DFT results

C$_2$H$_4$* → CH$_2$CH* + H* on Mo(321) by harmonic transition-state theory on RPBE//rev-vdW-DF2 → lg(k$_{fwd}$/s⁻¹) at 200 °C 8.2, lg(k$_{fwd}$/s⁻¹) at 300 °C 9.2, lg(k$_{fwd}$/s⁻¹) at 400 °C 9.8, common logarithm of the rate constant of the back reaction in s⁻¹ per site, at 300 °C and unit coverages 3.6, log10 γ at 300 °C, γ = reaction probability per gas-surface collision -0.9